First-principles data

formula  symmetry  system  measured  functional  result
Sn3Ti5  P63/mcm, No. 193  -  -  r2SCAN  ρ_calc 6.51 g/cm³; ΔE vs. competing phases 0 meV atom⁻¹; cohesive energy 4.54 eV/atom; DOS(EF) 0.67 per eV per atom
LuTiO3  R3c  -  -  r2SCAN  ρ_calc 7.58 g/cm³; ΔE vs. competing phases 70 meV atom⁻¹; cohesive energy 6.96 eV/atom
Sr3Rh8B6  Fmmm  -  -  r2SCAN  ρ_calc 8.05 g/cm³; ΔE vs. competing phases -2 meV atom⁻¹; cohesive energy 5.69 eV/atom; DOS(EF) 0.27 per eV per atom
BaGeP2  I-42d, No. 122  ISPIN = 1  -  PBE  ρ_calc 4.28 g/cm³; cohesive energy 3.74 eV/atom
B2F2GeO3  P31m, No. 157  -  -  r²SCAN+D4  ρ_calc 3.86 g/cm³; ΔE vs. competing phases -17 meV atom⁻¹
CoTi2  I4/mcm, No. 140  -  -  r2SCAN  ρ_calc 5.82 g/cm³; cohesive energy 4.87 eV/atom; DOS(EF) 1.137 per eV per atom
Cl2F4K3Ti  I-4m2, No. 119  -  -  r²SCAN+U  ρ_calc 2.31 g/cm³; ΔE vs. competing phases 70 meV atom⁻¹
GaInPd2  Fm-3m, No. 225  -  -  r2SCAN  ρ_calc 10.24 g/cm³; ΔE vs. competing phases 93 meV atom⁻¹; cohesive energy 3.88 eV/atom; DOS(EF) 0.39 per eV per atom
BHf2Te MAX phase  -  -  -  r²SCAN+rVV10  ρ_calc 11.11 g/cm³; cohesive energy 6.43 eV/atom; DOS(EF) 0.467 per eV per atom
FeGe2Pd  P21/m, No. 11  -  -  r2SCAN  ρ_calc 8.58 g/cm³; ΔE vs. competing phases 68 meV atom⁻¹; cohesive energy 4.30 eV/atom; DOS(EF) 0.30 per eV per atom
AsCrTe  P213, No. 198  -  -  PBE  ρ_calc 6.52 g/cm³; ΔE vs. competing phases 20 meV atom⁻¹; cohesive energy 3.31 eV/atom
Hf2LiPTe2  P-3m1, No. 164  -  -  r2SCAN  ρ_calc 8.11 g/cm³; cohesive energy 4.90 eV/atom; DOS(EF) 0.216 per eV per atom
iron(II) chromate  I41md, No. 109  -  -  r²SCAN+U  ρ_calc 4.92 g/cm³; ΔE vs. competing phases 127 meV atom⁻¹; DOS(EF) 0.21 per eV per atom
pyrite-type CdS2  Pa-3  -  -  PBE  ρ_calc 4.47 g/cm³; ΔE vs. competing phases 99 meV atom⁻¹; cohesive energy 2.63 eV/atom
Ti2NbFe3C  I41/amd  -  -  r2SCAN  ρ_calc 6.72 g/cm³; ΔE vs. competing phases 43 meV atom⁻¹; cohesive energy 5.71 eV/atom; DOS(EF) 0.59 per eV per atom
Br2Ra2RbSb  P63/mmc, No. 194  -  -  r²SCAN+rVV10  ρ_calc 5.08 g/cm³; ΔE vs. competing phases 46 meV atom⁻¹; cohesive energy 3.41 eV/atom
sodium sulfide  Pmm2, No. 25  -  Na2S (Fm-3m): density = 1.86 g/cm³ (printed as specific gravity); Na2S (antifluorite, Fm-3m): cohesive energy = 207.4 kcal/mol  r2SCAN  ρ_calc 1.87 g/cm³; cohesive energy 2.91 eV/atom
CrO6Ti2  P42/mnm, No. 136  -  -  PBE  ρ_calc 4.36 g/cm³; ΔE vs. competing phases 73 meV atom⁻¹; cohesive energy 6.31 eV/atom; DOS(EF) 0.32 per eV per atom
Au3BiS3  R-3c, No. 167  -  -  r²SCAN+D4  ρ_calc 8.88 g/cm³; ΔE vs. competing phases 57 meV atom⁻¹; DOS(EF) 0.01 per eV per atom
MgPd5Rh4Ti2  P4/mmm, No. 123  -  -  r2SCAN  ρ_calc 10.14 g/cm³; ΔE vs. competing phases 9 meV atom⁻¹; cohesive energy 5.05 eV/atom; DOS(EF) 0.62 per eV per atom
F6KRbSi  F-43m, No. 216  -  -  r2SCAN  ρ_calc 3.16 g/cm³; ΔE vs. competing phases 5 meV atom⁻¹; cohesive energy 4.70 eV/atom
Ba3SiO4Te  P3m1  -  -  PBE  ρ_calc 4.80 g/cm³; ΔE vs. competing phases 124 meV atom⁻¹; cohesive energy 5.39 eV/atom
AsO3Sb  P21/c, No. 14  -  -  PBE  ρ_calc 3.89 g/cm³; ΔE vs. competing phases 27 meV atom⁻¹; cohesive energy 4.23 eV/atom
ScRh2Si2  I4/mmm  -  -  r2SCAN  ρ_calc 6.62 g/cm³; cohesive energy 5.94 eV/atom; DOS(EF) 0.41 per eV per atom